Simulation summary

## HgAl2Se4 (Fd-3m)
r2SCAN meta-GGA results
lattice vibrational free energy at 50 K: 31 meV atom⁻¹
lattice vibrational free energy at 100 K: 26 meV atom⁻¹
lattice vibrational free energy at 200 K: 6 meV atom⁻¹
lattice vibrational free energy at 298 K: -26 meV atom⁻¹
lattice vibrational free energy at 600 K: -164 meV atom⁻¹
lattice vibrational free energy at 1000 K: -407 meV atom⁻¹

## trigonal BaGeTeO6 (No. 149), negative charge carriers (e⁻)
HSE06 with spin–orbit coupling results
thermoelectric power at 600 K and a carrier density of 1e+18 cm⁻³: -491 μV K⁻¹
thermoelectric power at 600 K and a carrier density of 1e+19 cm⁻³: -296 μV K⁻¹
thermoelectric power at 600 K and a carrier density of 1e+20 cm⁻³: -123 μV K⁻¹